DFT results

formula & symmetry & system & theory & remark & result & observed \\
\hline
InS$_2$Sb & C2/m & - & SOGGA & - & lowest optical phonon at the zone centre (negative if imaginary) -52.83 cm⁻¹ & - \\
HfSe$_2$Te$_2$Zr & C2/m & - & r²SCAN+D3(BJ) & - & lowest optical phonon at the zone centre (negative if imaginary) 60.19 cm⁻¹ & - \\
Pd$_5$Pt & P$\bar{6}$2m & - & EAM (force field) & - & lowest optical phonon at the zone centre (negative if imaginary) 80.31 cm⁻¹ & - \\
Fe$_2$NbV$_3$ & P4/mmm & - & SevenNet-0 (machine-learned potential) & doubtful: it relaxed to a cell whose proportions differ from the given one's by over 8% & lowest optical phonon at the zone centre (negative if imaginary) 70.27 cm⁻¹ & - \\
C2H7N3O2 & P-1 & at 2 GPa & HSE06+D3(BJ) & - & lowest optical phonon at the zone centre (negative if imaginary) 80.32 cm⁻¹ & - \\
Co$_2$Cu & P2/m & - & EAM (force field) & - & lowest optical phonon at the zone centre (negative if imaginary) 106.4 cm⁻¹ & - \\
MoCoSi & F-43m & - & PBEsol & - & lowest optical phonon at the zone centre (negative if imaginary) 274.5 cm⁻¹ & - \\
FeLuNO & P4/mmm & - & HSEsol & - & lowest optical phonon at the zone centre (negative if imaginary) 55.70 cm⁻¹ & - \\
Mo$_2$V$_3$Zr$_2$ & R$\bar{3}$m & - & PBEsol & - & lowest optical phonon at the zone centre (negative if imaginary) 91.16 cm⁻¹ & - \\
CuCrS2 & P63/mmc & - & MACE-MPA-0 (machine-learned potential) & - & lowest optical phonon at the zone centre (negative if imaginary) 31.03 cm⁻¹ & - \\
ordered In$_{1.5}$Al$_{0.5}$O$_3$ & Cmc2$_1$ & - & PBEsol & - & lowest optical phonon at the zone centre (negative if imaginary) 77.50 cm⁻¹ & - \\
Ba$_2$BiLi$_2$P & P$\bar{6}$m2 & - & PBEsol & - & lowest optical phonon at the zone centre (negative if imaginary) 61.55 cm⁻¹ & - \\
As$_2$BiCa$_4$Cd$_2$Sb & Cm & - & PET-OMAD-S+D3(BJ) (machine-learned potential) & - & lowest optical phonon at the zone centre (negative if imaginary) 46.62 cm⁻¹ & - \\
AuP$_2$Zr & P4/nmm & - & MACE-MPA-0 (machine-learned potential) & - & lowest optical phonon at the zone centre (negative if imaginary) -74.30 cm⁻¹ & - \\
MnSb$_2$Ti & P$\bar{3}$m1 & - & HSE06 & - & lowest optical phonon at the zone centre (negative if imaginary) 125.3 cm⁻¹ & - \\
TiS2 & - & sheet & r2SCAN & - & lowest optical phonon at the zone centre (negative if imaginary) 136.3 cm⁻¹ & - \\
MnNiGa2 & P4/mmm & - & MACE-MPA-0 (machine-learned potential) & doubtful: it relaxed to a cell whose proportions differ from the given one's by over 8% & lowest optical phonon at the zone centre (negative if imaginary) 117.4 cm⁻¹ & - \\
C7Br9N & Fdd2 & - & PET-OMAD-S+D3(BJ) (machine-learned potential) & - & lowest optical phonon at the zone centre (negative if imaginary) 13.77 cm⁻¹ & - \\
ordered Ta$_{0.5}$Nb$_{0.5}$Pt$_7$ & P$\bar{1}$ & - & PBEsol & - & lowest optical phonon at the zone centre (negative if imaginary) 82.73 cm⁻¹ & - \\
Sn3Sb2Se3Te3 & C2/m & - & MACE-MPA-0 (machine-learned potential) & - & lowest optical phonon at the zone centre (negative if imaginary) -80.73 cm⁻¹ & - \\
C$_{26}$H$_{26}$S$_2$ & P$\bar{1}$ & P = 1 GPa & r²SCAN+D3(BJ) & - & lowest optical phonon at the zone centre (negative if imaginary) 62.54 cm⁻¹ & - \\
InF$_3$ (indium fluoride) & R$\bar{3}$c & biaxial ε$_∥$ = -1.5%, (0001) plane & PBEsol & - & lowest optical phonon at the zone centre (negative if imaginary) 111.8 cm⁻¹; mean electronic relative permittivity 2.371; long-wavelength refractive index (mean over directions) 1.540; birefringence (extraordinary less ordinary index) 0.021 & unstrained InF3 (R-3c): refractive index = 1.453 (at 589 nm) \\
Cd$_2$S$_3$SeSn$_2$ & I4/mmm & - & PET-MAD-S 1.6 (machine-learned potential) & - & lowest optical phonon at the zone centre (negative if imaginary) -81.58 cm⁻¹ & - \\
BeHg$_3$S$_2$Se$_2$ & R3m & - & r2SCAN & - & lowest optical phonon at the zone centre (negative if imaginary) 12.86 cm⁻¹ & - \\
Al$_3$Co$_2$Ta & P4/mmm & - & SevenNet-0 (machine-learned potential) & - & lowest optical phonon at the zone centre (negative if imaginary) 83.72 cm⁻¹ & - \\
Li$_2$O$_6$SeSi & R3 & - & PBEsol & - & lowest optical phonon at the zone centre (negative if imaginary) 262.5 cm⁻¹; mean electronic relative permittivity 3.550; long-wavelength refractive index (mean over directions) 1.884; birefringence (extraordinary less ordinary index) -0.224 & - \\
Ag$_2$BaSbSi & I4mm & - & PET-OMat-S (machine-learned potential) & - & lowest optical phonon at the zone centre (negative if imaginary) 37.22 cm⁻¹ & - \\
Ge$_4$Ni$_6$Pd & P3m1 & - & MACE-MPA-0 (machine-learned potential) & - & lowest optical phonon at the zone centre (negative if imaginary) 40.06 cm⁻¹ & - \\
Al$_4$Cr & I4/m & - & r2SCAN & doubtful: it relaxed to a cell whose proportions differ from the given one's by over 8% & lowest optical phonon at the zone centre (negative if imaginary) 212.2 cm⁻¹ & - \\
C$_7$H$_5$IO$_2$ & P2$_1$ & P = 1.5 GPa & rVV10 & - & lowest optical phonon at the zone centre (negative if imaginary) 34.93 cm⁻¹ & - \\
Co$_4$FeMn$_3$ & P4/mmm & - & PET-OMat-S (machine-learned potential) & - & lowest optical phonon at the zone centre (negative if imaginary) 108.1 cm⁻¹ & - \\
C$_6$H$_{18}$Cr$_2$N$_{12}$ & R$\bar{3}$ & P = 2 GPa & rVV10 & - & lowest optical phonon at the zone centre (negative if imaginary) 65.40 cm⁻¹ & - \\